DFT results

gas-phase reaction MoOF4 + NH3 → MoOF3(NH2) + HF by CCSD(T)//PBE0-D3(BJ) (remark: not checked against measurements; the barrier from the reactants' complex may be much higher) => apparent enthalpy barrier of the single step at 298 K, relative to infinitely separated reactants 69.4 kJ/mol
BF₃ on am-SiO₂ with a surface Si-CH₃ concentration of 4.1×10¹⁴ cm⁻², coverage 0.69 per nm², reacted: split into BCH3F2 (with CH3 from the surface, unbound) and F (on Si), 1 B-F bond opened by HSE06-D3//r²SCAN+rVV10 (remark: not checked against measurements; one small patch, and a learned potential made the glass; other products may be lower) => E_ads for reactive adsorption from the gas phase (negative if exothermic) -0.75 eV
Ga-site Sn with added H close to the a-Al₂O₃/a-InGa₃Zn₂O₈ interface, 2.2 Å into the a-InGa₃Zn₂O₈ from interface 1 by r2SCAN (remark: one site in one model; not checked against measurements) => H binding energy relative to interstitial H 5.5 Å into a-InGa₃Zn₂O₈, positive if bound, EF at the VBM of a-InGa₃Zn₂O₈ -0.33 eV, energy to release H to an interstitial site 5.5 Å into amorphous InGa₃Zn₂O₈, Fermi level at mid-gap of amorphous InGa₃Zn₂O₈ -0.33 eV, hydrogen binding energy with respect to interstitial H 5.5 Å into amorphous InGa₃Zn₂O₈ (positive = bound), Fermi level at the conduction-band minimum of amorphous InGa₃Zn₂O₈ -0.33 eV
amorphous In-Ga oxide (In:Ga = 2:1), In atom (bonded to 6 O at 2.10 to 2.39 Å), defect-free, quenched sample 1 by r2SCAN (remark: such values missed their lab check, which had only other elements; a learned potential made the glass) => nuclear quadrupole interaction constant C_Q(¹¹⁵In) -144 MHz, ηQ 0.48
self-trapped holes (a peroxide at charge +2) in amorphous Ga-Zn oxide (Ga:Zn = 1:2), on atoms within a few Å of an O site at the top of the valence band, originally bonded to Zn at 1.86 Å, Zn at 1.87 Å, Zn at 1.87 Å by DD-PBE0 (remark: a learned potential made the glass; not checked against measurements, and a related check on crystals missed; one site in one model) => E_CBM - E(+2/0) 2.97 eV, E(+2/0) - E_VBM 0.81 eV
near-interfacial H_i defect in an a-Al₂O₃/a-InGaZn₄O₇ stack, 1.5 Å inside a-Al₂O₃ from interface 2, coordinated by 1 O (q = +1) or 2 In (q = -1) by HSE06 (remark: one site in one model; its depth differs with its charge) => total spin moment in charge state -1 0.00 μ_B, minimum bond length at the H atom (H–In bond), charge state -1 1.887 Å, q_IAO(H), charge state -1 -0.22 e
one Ti atom on free-standing pristine monolayer 1T-ZrS2 by RPBE on r²SCAN+rVV10 geometries (remark: not checked against measurements; assumes that the spin changes freely) => permeation barrier across the sheet, referenced to the landing site 2.48 eV
aluminum nitride (#186), WZ structure, constant hydrostatic P = 4 GPa, (0001)[11̄00] shear loading, other σij relaxed, stress and strain referenced to the unsheared crystal at P by r2SCAN => relative volume change at 1.4% shear strain 0.0 %, relative volume change at 3.5% shear strain 0.0 %, relative volume change at 7% shear strain 0.0 %, relative volume change at 10.5% shear strain -0.1 %, relative volume change at 14% shear strain -0.3 %, relative volume change at 17.5% shear strain -0.6 %
Al₇N₈Sc (#8), Asᵢ defect, ordered phase of the alloy by r²SCAN with HSE06 band edges (remark: a lower state may be missing; an unsure finite-size correction; the host's gap may be too narrow) => E(+5/+3) - E_VBM 1.36 eV, E_CBM - E(+5/+3) 3.98 eV, E(+3/+1) - E_VBM 2.00 eV, E_CBM - E(+3/+1) 3.35 eV
InNbS₂ (#187), r²SCAN geometry by r²SCAN + spin-orbit coupling + Boltzmann transport with a constant relaxation time (remark: the same calculation in r2SCAN missed its lab check on Hall coefficients for a constant mean free path) => 295 K ordinary Hall coeff. (low field, B along a, − for electrons, + for holes) 1.98 ×10⁻¹⁰ m³/C, low-field ordinary Hall coeff. (295 K, B ∥ c, n-type negative) 1.27 ×10⁻¹⁰ m³/C, direction-averaged initial slope dρ_H/dB of the ordinary Hall resistivity at 295 K (negative if electron-like) 1.75 ×10⁻¹⁰ m³/C
Al(CH3CH(CH2)CH3)3 adsorbed on Al/Co-terminated CoAl(110) precovered with 3.8 CO per nm², slab area 1.6 × 10⁻¹⁴ cm² per cell by optB88-vdW//rev-vdW-DF2 (remark: the same calculation in rev-vdW-DF2 missed its lab check on clean surfaces; an adsorbed state may be short-lived; it may split as it lands) => adsorption energy (negative values indicate binding) -1.59 eV, change in adsorption energy relative to the clean surface (positive = weaker binding) 0.27 eV
SiH₂I₂ adsorbate on hydroxylated hexagonal wurtzite ZnO(101̄0) with surface densities of 3.0 nm⁻² terminal OH, 3.0 nm⁻² bridging OH and 3.0 nm⁻² H₂O, coverage 0.75 per nm², reacted: split into SiOH3I (with OH from the surface, unbound) and I (on Zn), 1 I-Si bond opened by HSE06-D3//r²SCAN+rVV10 (remark: not checked against measurements; other products may be lower) => E_ads for reactive adsorption from the gas phase (negative if exothermic) -2.25 eV